near-interfacial V_O defect containing 2 added F atoms, a-Al2O3 on a-InGaZnO4, at a depth of 5.1 Å in amorphous Al2O3 from interface 2
functional: HISS
remark: one site in one model; includes a wider rearrangement of the stack; a lower structure may be missing; not checked against measurements
binding energy (positive if bound) relative to 2 free F atoms (Fermi level at the VBM of amorphous InGaZnO4): 2.00 eV
binding energy (positive if bound) relative to 2 free F atoms (Fermi level at mid-gap of amorphous InGaZnO4): 5.56 eV
binding energy (positive if bound) relative to 2 free F atoms (Fermi level at the CBM of amorphous InGaZnO4): 9.11 eV

vacant O site with 2 additional F near the a-SiO2/a-InGaZnO4 interface (model #2), at a depth of 1.7 Å in amorphous SiO2 from interface 1
functional: HSE06
remark: one site in one model; includes a wider rearrangement of the stack; not checked against measurements
binding energy (positive if bound) relative to 2 free F atoms (Fermi level at the VBM of amorphous InGaZnO4): 7.08 eV
binding energy (positive if bound) relative to 2 free F atoms (Fermi level at mid-gap of amorphous InGaZnO4): 9.70 eV